First-principles data

formula  space group  system  functional  remark  surface energy [J/m^2]
Hg2Zn3S4Se(100) surface  I-4m2  t_film = 7.9 Å  HISS+SOC  doubtful: it includes the strain energy of another functional's geometry  0.36